Calculated properties

At the PBEsol on r2SCAN geometries level, substitutional ruthenium on an nickel site in a-Ni55W45 (avg. over sites) (remark: not checked against measurements; a learned potential made the glass; only 2 sites gave a value; sites were chosen for an easy hop of the host's atom) shows an Em into a neighbouring V_Ni of 0.19 eV.